PbBi8Ge5O24 in I-4 by DFT (r2SCAN) -> formation energy -1.50 eV/atom
Sr2AlNbO6 in Fm-3m by hybrid DFT (HSE06) -> magnetic moment 0.00 μB/atom
titanium tin oxide Ti$_{2}$Sn$_{3}$O$_{10}$ in Cmm2 by the study of doping limits (r²SCAN, against HSE06's band edges) -> n-type doping limit below the conduction-band bottom -0.126 eV, p-type doping limit above the valence-band top 1.43 eV
Mn-Co-Al compound Mn$_{2}$Co$_{3}$Al in Cmmm by DFT (r2SCAN) -> largest atomic moment 2.95 μB, magnetisation 1.38 T, size of the spin polarisation at Fermi level 67 %, lead of parallel spins over the best other order 50 meV per magnetic atom